reidite (ZrSiO4) (I41/a), As substituting for Si, 1 in 4 | DD-r2SCANH | calculated gap between filled and empty levels 2.821 eV | net spin moment of the cell 1 μB | largest spin moment on one atom 0.195 μB
silver antimony sulfide (AgSbS$_2$) (Pnma), (010) face, 9.6 Å film | PBEsol+D3(BJ) (remark: doubtful: it includes the strain energy of another functional's geometry) | surface energy 0.61 J/m2
B$_4$P$_2$AsSb (Cm) | PET-MAD-S 1.6 (machine-learned potential) | bulk modulus 143 GPa
strontium palladium silicide Sr$_3$Pd$_3$Si (P$\bar{1}$), neutral Sr vacancy defect (next to 6 Pd and 2 Si), 28-atom cell | DFT-HSE06 | density of states within about 0.4 eV of the Fermi level 0.353 states/eV per atom
Sr-Zn-Ga compound SrZnGa$_2$ (Cmcm), (001) face, 6.7 Å film | rev-vdW-DF2 (remark: doubtful) | density of states within about 0.2 eV of the Fermi level 0.474 states/eV per atom
IrPd5 (P-6m2), (11-20) surface, 8.2 Å film | r2SCAN+SOC | work function 4.82 eV
vanadyl molybdate (VMoO$_5$) (Cm), (010) face, 9.3 Å film | DFT-r2SCAN | surface energy 0.84 J/m2
Zr2TiSn2Se10 (P3m1), In substituting for Sn (site 1 of 2), 1 in 6 | MS1 (remark: doubtful: it includes the strain energy of another functional's geometry) | substitution energy 0.58 eV
Ca12Sn3SiO4 (Im-3m) | DFT-r2SCAN | onset of strong absorption (10 per μm) 0.447 eV | reflectance at 589 nm 28.18 % | refractive index at 589 nm 2.994 | extinction coefficient at 589 nm 0.850 | refractive index at 193 nm 1.019 | extinction coefficient at 193 nm 1.587
zinc-blende AlP (F-43m), B substituting for Al, 1 in 27 | DFT-r2SCAN | calculated widest gap near the Fermi level 1.857 eV | calculated gap between filled and empty levels 1.857 eV [measured: undoped AlP (zincblende, F-43m): band gap 2.45 eV (298 K, indirect)]
V-Cr-Ru compound V$_3$Cr$_2$Ru (P4/mmm), (110) face, 8.2 Å film | DFT-PBEsol | work function 4.84 eV
Hf-Pt-Cu-Zn compound Hf$_3$PtCu$_2$Zn$_3$ (P$\bar{6}$2m) | LAK | density of states within about 0.4 eV of the Fermi level 0.618 states/eV per atom
cesium ruthenium oxide Cs$_4$RuO$_4$ (I4/m), (001) face, 5.9 Å film | DFT-HSE06 (remark: not the ground state) | mean distance to the nearest neighbour 2.235 Å | distance between the film's outermost nuclei 3.358 Å | shortest distance between two atoms 1.880 Å
CuI (P-3m1), sheet, 3 layers | r2SCAN+D3(BJ) | ionization potential 4.90 eV [measured: CuI (F-43m): ionisation energy 6 eV (photoemission threshold)]
HfCo6Ga5 (Cmmm) | PET-OMat-S (machine-learned potential) | volume 12.6 Å³/atom
BaBOF3 (P21/c) | MGGAC | calculated widest gap near the Fermi level 8.171 eV | calculated gap between filled and empty levels 8.171 eV